DFT results

FePtAuNi (Pmmm, orthorhombic) was studied in WC, where its electronic DOS in a window of about ±0.4 eV centered on the Fermi energy equals 0.969 states/eV per atom and its maximum spin magnetic moment on a single atom equals 3.131 μB. Ta3AlC2 (P63/mmc) (+1% biaxial strain in the (0001) plane) was studied in RPBE, where its electronic DOS in a window of about ±0.4 eV centered on the Fermi energy equals 0.232 states/eV per atom. Within DFT (PBEsol), tennantite (Cu12As4S13) (+1% (001) biaxial strain) is found to have an electronic DOS in a window of about ±0.4 eV centered on the Fermi energy of 0.340 states/eV per atom, a strain energy E_s of 0.652 meV atom⁻¹ and a mean biaxial stress (tension positive) of 0.737 GPa. SrMnCO2 (Pmmm, orthorhombic) (+2% strain applied along the [100] axis) was studied in DFT (r2SCAN), where its electronic DOS in a window of about ±0.4 eV centered on the Fermi energy equals 0.143 states/eV per atom and its maximum spin magnetic moment on a single atom equals 2.666 μB. Within DFT (PBE), In2NiAg2Cu7 (Pmm2, orthorhombic) is found to have an electronic DOS in a window of about ±0.4 eV centered on the Fermi energy of 0.364 states/eV per atom. Within DFT (PBE), Co2PtPd (P4mm, tetragonal) (-3.6% (110) biaxial strain) is found to have an electronic DOS in a window of about ±0.4 eV centered on the Fermi energy of 1.236 states/eV per atom, a spin polarisation near the Fermi level of -65.91 %, a maximum spin magnetic moment on a single atom of 1.932 μB and a mean biaxial stress (tension positive) of -11.69 GPa. Within rVV10, VSnSe4 (P2/m) (-1.5% uniaxial strain along [010]) is found to have an electronic DOS in a window of about ±0.4 eV centered on the Fermi energy of 0.580 states/eV per atom, a maximum spin magnetic moment on a single atom of 0.944 μB and a stress along the uniaxial loading direction (positive for tension) of -0.875 GPa. Within DFT (PBEsol), Mn5CdSe (P4/mmm, tetragonal) (+1.6% (001) biaxial strain) is found to have an electronic DOS in a window of about ±0.4 eV centered on the Fermi energy of 0.837 states/eV per atom, a maximum spin magnetic moment on a single atom of 3.238 μB, a strain energy E_s of 3.866 meV atom⁻¹ and a mean biaxial stress (tension positive) of 2.673 GPa.